First-principles data

| crystal | space group | system | theory | remark | result | experiment |
|---|---|---|---|---|---|---|
| TiNbC2 | R-3m | (10-10) surface, 3.6 Å film | r2SCAN+rVV10 | - | DOS within ~0.2 eV of EF 0.353 states/eV per atom | - |
| monoclinic Ge3Si8P | #8 | dopants on mutually distant sites | PBE | - | cell length a 13.53 Å; b-axis lattice constant 7.859 Å; unit cell dimension c 11.63 Å; shortest P···P pair distance d_min 4.384 Å | - |
| tetragonal CoAgAl2(110) | #123 | t_film = 4.1 Å | PBE | - | magnetic moment 0.17 μ_B/atom | - |
| cubic Ta3Sn | #223 | - | SevenNet-l3i5 (machine-learned potential) | - | E_form -0.04 eV atom⁻¹ | - |
| hexagonal NbWS4 | #187 | chlorine-on-sulfur substitution (ClS) (next to 3 Nb), 25% Cl doping | r2SCAN | doubtful: the average over energy may be far from the value at the Fermi level itself, and can even change the other way | DOS within ~0.4 eV of EF 0.017 states/eV per atom | - |
| MgZnSSe | P3m1 | - | SevenNet-0 (machine-learned potential) | - | V/N 23.4 A^3/atom | - |
| HP3-SiS2(110) | - | t_film = 6.0 Å | HSE06@PBE | - | valence band maximum below the vacuum level 7.50 eV | - |
| orthorhombic ordered Ge0.5Sn0.5O2(100) | #65 | t_film = 9.8 Å | HSE06@PBE | - | valence band maximum below the vacuum level 9.11 eV | - |
| monoclinic ordered Al0.5In0.25Ga0.25P | #6 | - | PET-MAD-S 1.6 (machine-learned potential) | - | aggregate shear-wave velocity VS 3.489 km s⁻¹; ΘD (elastic) 414.3 K | - |
| TiW3Al2C2 | P3m1 | - | PBEsol | - | DOS within ~0.2 eV of EF 0.406 states/eV per atom; arithmetic mean of the Voigt and Reuss shear moduli 122.3 GPa; aggregate Young's modulus Y (VRH) 304.8 GPa; elastic constant C11 332.9 GPa; elastic constant C12 82.08 GPa; elastic constant C13 159.8 GPa | - |
| rhombohedral CoCO3 | #167 | neutral carbon vacancy (VC), 30-atom simulation cell | PBEsol | not the ground state | net magnetic moment of the simulation cell (spin only) 15.92 μB; maximum local spin moment 2.328 μB | - |
| monoclinic TiVO4 | #8 | - | HSE03 | - | maximum local spin moment 0.798 μB | - |
| pseudobrookite-type MgTi2O5(001) | - | t_film = 14.8 Å | PBE | - | E_vac − E_CBM 3.82 eV | - |
| PtCuAl3 | P3m1 | - | PBE | - | cell length a 4.235 Å; unit cell dimension c 5.072 Å | - |
| orthorhombic ordered Mg0.4Zn0.6O | #44 | - | PBE | - | computed width of the largest electronic gap close to EF 1.638 eV; computed occupied-unoccupied gap 1.638 eV | Mg0.4Zn0.6O (alloy, wurtzite, P63mc): optical gap 4.35 eV (film, 298 K, approximate, excitonic absorption edge, barrier layers, optical transmittance) |
| hexagonal BiTeCl | #186 | atomically thin sheet, 2-layer | PBE+D3(BJ) | doubtful | E_vac − E_CBM 5.77 eV | - |